LDA gives a (100) slab of Ni2CaSi2 [I4/mmm] (4.0 Å slab) a surface energy of 1.66 J/m².